Simulation summary

When Zr4AlGe (I422, no. 97) is calculated with DFT (r2SCAN), the calculated bandgap is 0.00 eV.
We ran HSE06+D3(BJ) on BiSbTe2S (P2/m, no. 10) and found that its calculated minimum direct band gap is 0.285 eV.
When TiMo3Si2C6 (P3m1, no. 156) (-1.5% [0001] uniaxial strain) is calculated with hybrid DFT (HSE06), the average volume per atom is 11.7 A^3/atom.
When Pd2Au7 (P-31m) is calculated with MS1, the E_f is -0.06 eV atom⁻¹.
When CsNaHgSe2 (I-4m2, no. 119) is calculated with WC, the average volume per atom is 29.7 A^3/atom.
When TiIr2In (P4/mmm, no. 123) (using the ScIr2In cell parameters) is calculated with PBEsol+DMFT, the largest long-lived d-shell local moment in the paramagnetic state is 0.194 Bohr magnetons, the max. d-shell μ_inst is 1.531 Bohr magnetons and the QP mass enhancement is 1.136.
We ran hybrid DFT (HSE06) on YZnPO (R-3m, no. 166) (shear strain of +6.75% between the [1-100] and [11-20] directions) (remark: without LO-TO splitting) and found that its ω_max(Γ) is 477 1/cm.
We ran LAK on SrH2PbO2BrCl (Cm, no. 8) (remark: doubtful: it includes the strain energy of another functional's geometry) and found that its E_f is -1.87 eV atom⁻¹.
When B2NP (P-4m2) (at 4 GPa) is calculated with hybrid DFT (HSE06), the calculated minimum direct band gap is 1.401 eV.
We ran DFT (r2SCAN) on L21 Ru2MnGa (remark: not the ground state) and found that its mass density is 10.25 g cm⁻³, its ⟨d_NN⟩ is 2.581 Å, its lattice parameter a is 5.961 Å and its mean bond length between the Ru site and its 8 nearest neighbours is 2.581 Å. Measurements on it find a = 5.992 Å (L21, 298 K).
We ran hybrid DFT (HSE06) on Ta2Nb4Mo3W3 (Cm, no. 8) and found that its E_f is -0.07 eV atom⁻¹.
We ran DFT (r2SCAN) on ZnTl2Cl2 (I4/mmm) and found that its electron effective mass m* is 0.37 m_0.
We ran PET-OMat-S (machine-learned potential) on Ti3NbCu2Al6 (R3m) and found that its transverse sound velocity v_t of the polycrystalline aggregate is 4.420 km/s and its Debye temperature from elastic constants is 584.8 K.
We ran DFT (r2SCAN) on Au3LiZn2 (P4/mmm, no. 123) and found that its mass density is 13.18 g cm⁻³, its ⟨d_NN⟩ is 2.701 Å and its average bond length from Li to its 12 closest atoms is 2.824 Å.
We ran mBEEF on ordered Cd0.5Zn0.5Te (Cm, no. 8) and found that its calculated bandgap is 1.31 eV.
We ran DFT (PBEsol) on SrPd2Zn (R-3m) (remark: without LO-TO splitting) and found that its ω_max(Γ) is 215 1/cm.